Computed values

Crystal, Symmetry, Case, Functional, Remark, Result
amorphous indium gallium zinc oxide with an atomic ratio of In:Ga:Zn = 4:1:1, -, "In atom (neighbours O at 2.06, 2.10, 2.12, 2.21 and 2.21 Å; nearest metal Ga at 3.12 Å; 2.29 Å from the defect) at an O vacancy (charge +2; the missing O was bonded to 2 In and 2 Ga; nearest metals Ga at 2.2 Å, In at 2.3 Å, In at 2.5 Å, Ga at 2.8 Å and Zn at 3.3 Å)", r2SCAN ΔSCF, "not checked against measurements; a learned potential made the glass; includes a lasting rearrangement of the glass; without the cell's charged background, about 0.2 eV higher per unit of positive charge", In 3d core-level binding energy shift relative to the In average in the defect-free film 0.04 eV
clean RuAl(110) slab, -, "surface Ru atom (bonded to 6 Al and 4 Ru, and to O of the adsorbate; level with the adsorbate-free surface's top heavy atom; one of 4 alike) beside reacted O3 (split into 3 × O (on Al and Ru)), at a coverage of 1.00/nm²", r2SCAN on r2SCAN+rVV10 geometries, other products may be lower, "Bader atomic charge q(Ru) in the electronic ground state -1.32 e; Q_Bader of Ru (final state, incl. core-hole charge) -1.24 e; initial-state Ru 3d5/2 CLS range over like atoms (max − min) 0.12 eV"
C vacancy near the interface of SiO2 on 4H-SiC(11-20), -, "4H-SiC side of interface 2, depth 3.8 Å, site with 4 Si neighbors", HSE06, one site in one model; a metastable level; includes a wider rearrangement of the stack; the carrier is trapped on other atoms nearby; this method missed its lab check, "E_t − E_v (-1/-2), 4H-SiC 2.57 eV; -1/-2 transition level below the CBM of 4H-SiC 0.57 eV; (-1/-2) charge transition level above the VBM of amorphous SiO₂ 4.69 eV; (-1/-2) charge transition level below the CBM of amorphous SiO₂ 2.78 eV"
surface reaction Rh(CH₂CHCH₂)₂(ads) + O(ads) → Rh(CH₂CHCH₂)(ads) + CH₂CHCH₂O(ads) on Rh(111), -, -, harmonic transition-state theory on r2SCAN+rVV10//rev-vdW-DF2, "the same calculation in rev-vdW-DF2 missed its lab check on barriers; only an estimate, as no saddle converged; the slab's lower magnetic state isn't used", "common logarithm of the rate constant of the forward reaction in s⁻¹ per site, at 200 °C and unit coverages -2.8; common logarithm of the rate constant of the forward reaction in s⁻¹ per site, at 300 °C and unit coverages -0.1; common logarithm of the rate constant of the forward reaction in s⁻¹ per site, at 400 °C and unit coverages 1.9; 300 °C reverse rate constant per site at unit coverages, log10(k/s⁻¹) 5.5"
bare amorphous InGaZnO4, -, "etch step CH3Cl(g) → CH3 (on 1 O) + Cl (on 2 Zn) (CH3Cl breaking its C-Cl bond), 1.16 nm² cell", r2SCAN+rVV10, not checked against measurements; one patch of a glass that a learned potential made, activation energy from the adsorbed state 0.55 eV; transition-state energy vs. reactants at infinite separation -0.46 eV; reverse activation energy 1.89 eV
Al₃Pt₂, P3̄m1, -, r2SCAN + defect scattering theory, not checked against measurements; this defect holds the excess only below a site fraction of about 4e-10 at 400 °C, "Δρ_0/Δc for excess Al incorporated as interstitial Al, c in at.%, c → 0 11.6 μΩ·cm"
"Cl-covered Si₀.₅Ge₀.₅(100) surface (2×1, 1 Cl on each dimer atom)", -, "etch step (*Ge)(*Si)GeCl2 + Cl2(g) → (*Si)GeCl3 + *GeCl (Cl2 breaking the Ge-Ge back bond; once the site has reacted with 1 Cl2), at the Ge that starts bonded to Cl at 2.18, Cl at 2.27, Si at 2.44 and Ge at 2.52 Å, whose 2.52 Å bond breaks, 1.22 nm² cell", rev-vdW-DF2//r2SCAN+rVV10, r2SCAN+rVV10 missed its lab check on barriers; a lower path may exist; includes the strain of a crowded layer; one random arrangement of the alloy, activation energy from the adsorbed state 0.29 eV; relative TS energy (separated reactants = 0) 0.28 eV; reverse activation energy 1.96 eV; largest energy rise from any state to a later one on the reaction profile (overall barrier) 0.29 eV
V_O near the interfaces of a HfO₂/SiO₂ bilayer on Si(001), -, "0.1 Å into the amorphous SiO2 from interface 1, the upper (001) face of Si against SiO2, at a site bonded to 2 Si, Fermi level at the VBM of Si, against O2 molecules", HSE06, one site in one model; not checked against measurements, formation energy of the defect with charge q = 0 4.45 eV; formation energy of the defect with charge q = -1 7.58 eV; formation energy of the defect with charge q = -2 9.08 eV